First-principles data

Compound	Case	Method	Result
gaseous FeCp(NH2)⁻	quartet, anion of: amido(cyclopentadienyl)iron	ωB97X-D3(BJ)	zero-point energy correction 2.860 eV
gaseous RhH(PF3)4⁺	doublet, cation of: hydridotetrakis(trifluorophosphine)rhodium	ωB97X-D3(BJ)	zero-point energy correction 1.428 eV
gaseous PtI	name: platinum monoiodide	ωB97X-D3(BJ)	zero-point energy correction 0.014 eV; vibrational frequency (harmonic) 227 1/cm
gaseous SiF4(NHMe2)⁺	doublet, in loosely held pieces, cation of: (dimethylamine)tetrafluorosilicon	ωB97X-D3(BJ)	zero-point energy correction 2.832 eV
gaseous AlMe2(CH2SiMe3)	name: dimethyl(trimethylsilylmethyl)aluminium	ωB97X-D3(BJ)	zero-point energy correction 5.707 eV
gaseous TeOBr⁺	singlet, cation of: bromooxotellurium	ωB97X-D3(BJ)	zero-point energy correction 0.094 eV
gaseous WF6(NMe3)⁺	doublet, in loosely held pieces, cation of: hexafluoro(trimethylamine)tungsten	ωB97X-D3(BJ)	zero-point energy correction 3.680 eV
gaseous SiH2(iPr)⁺	singlet, cation of: dihydrido(isopropyl)silicon	ωB97X-D3(BJ)	zero-point energy correction 3.002 eV